Calculated properties

vdW-DF3-opt1 run on SbP3O4F4 (space group P1), cell parameters taken from SbAs3O4F4 finished: calculated energy gap = 3.2 eV
DFT-HSE06 run on CrAuS2 (space group R-3m), -2% (10-10) biaxial strain finished: calculated energy gap = 1.7 eV
DFT-HSE06 run on SnMnNa2Cl6 (space group R3) finished: calculated energy gap = 3.9 eV
DFT (LDA) run on AlAsO4 (aluminum arsenate) (space group Cmmm) finished: calculated energy gap = 1.3 eV
DFT-HSE06 run on HfZrSi2O8 (space group I-4), -2.4% biaxial strain in the (001) plane finished: calculated energy gap = 6.3 eV
optB86b-vdW run on Al3InN3Sb (space group Pm) finished: calculated energy gap = 0.0 eV
DFT-HSE06 run on Li2MgSiTe4 (space group I-42m), -1% axial strain in the [100] direction finished: calculated energy gap = 2.2 eV
DFT-r2SCAN run on NiAsS4 (space group C2/m) finished: calculated energy gap = 0.0 eV